crystal & space group & system & method & result \\
\hline
Cu$_{3}$Sn intermetallic & P6$_{3}$/mmc & ε$_{biax}$ = +1.5% in the (11$\bar{2}$0) plane & HSE06 & energy relative to the unstrained cell 2.807 meV/atom; mean in-plane stress, positive in tension 2.282 GPa \\
RbMoSeO$_{6}$ & P312 & uniaxial ε_[11$\bar{2}$0] = +3%, ε$_{⊥}$ = 0 & PET-OMat-S (machine-learned potential) & energy relative to the unstrained cell 7.522 meV/atom; uniaxial stress, positive in tension 2.301 GPa \\
CsSrCO$_{3}$F & P$\bar{6}$m2 & ε$_{biax}$ = -0.75% in the (11$\bar{2}$0) plane & SevenNet-0 (machine-learned potential) & energy relative to the unstrained cell 0.523 meV/atom; mean in-plane stress, positive in tension -0.618 GPa \\
diamond (C) & - & ε$_{biax}$ = +2.4% in the (110) plane & MS0 & energy relative to the unstrained cell 24.55 meV/atom; mean in-plane stress, positive in tension 28.55 GPa \\